First-principles data

Compound; Case; Theory; Remark; Result
Be-doped GaAlAs2 (P-4m2, 1.4×10²¹ cm⁻³, 12.5% of Al sites substituted); chemically ordered alloy, periodic neutral impurities, r2SCAN lattice of the undoped host, spin-orbit coupling neglected; HSE06 on r2SCAN geometries; not checked against measurements; distance of EF below the VB edge (undoped host, equal number of holes, jellium countercharge) 0.297 eV
an adatom of Al on free-standing monolayer GaTe; -; rev-vdW-DF2; "the same atoms are lower as another defect; not checked against measurements"; formation energy for charge state q = 0, with μ_Al from face-centered cubic Al 2.02 eV
H interstitial near the amorphous Al2O3/bixbyite In2O3(001) interface; at a depth of 1.3 Å inside bixbyite In2O3 measured from interface 2, with 1 O bond(s) in the +1 charge state and 1 In bond(s) in the -1 charge state; HSE06 hybrid DFT; "one site in one model; its depth differs with its charge"; "net spin moment, q = -1 0.00 μB; shortest bond length of the H atom, to In, charge state -1 1.679 Å; q_IAO(H), charge state -1 -0.20 e"
regular O atom (as a self-trapping site) near the interface of amorphous HfO2 on amorphous In3GaZn2O8; a-In3GaZn2O8 side, 1.3 Å from interface 1, local coordination 1 Hf + 2 In; TASK; "one site in one model; one charge is only metastable; the glass itself may hold the carrier; the same calculation in HSE06 missed its lab check"; "thermodynamic transition level ε(+2/+1) relative to the valence band maximum of amorphous In3GaZn2O8 -0.93 eV; thermodynamic transition level ε(+2/0) relative to the valence band maximum of amorphous In3GaZn2O8 -0.93 eV; thermodynamic transition level ε(+1/0) relative to the valence band maximum of amorphous In3GaZn2O8 -0.92 eV"